DFT results

CoPd in P6̄m2, (112̄0)-oriented surface, thickness t = 9.3 Å by PBE+rVV10L → density of states within about 0.2 eV of the Fermi energy 1.230 states/eV per atom, spin polarization near E_F -78.25 %, largest local spin magnetic moment μ_spin 2.005 Bohr magnetons
wurtzite AlN, (101̄0)-oriented surface, thickness t = 16.2 Å by PET-OMAD-S (machine-learned potential) → specific surface energy 2.25 J m-2
BaAlGe in P6̄m2, neutral H at an interstitial site, 24-atom supercell, elemental reference states by PET-OMat-S (machine-learned potential) → formation enthalpy -0.61 eV
AlBN₂ in R3m, (112̄0)-oriented surface, thickness t = 7.1 Å by rSCAN → E_vac − E_VBM 5.07 eV